DFT results

formula, space group, case, method, work function [eV]
TaPt, "Cmcm, orthorhombic", "(001) surface plane, 13.4 Å thick film", GGA-PBEsol, 5.02
TiCu₂Al₄, "R3m, rhombohedral", "(112̄0) surface plane, 7.0 Å thick film", r²SCAN+rVV10, 4.01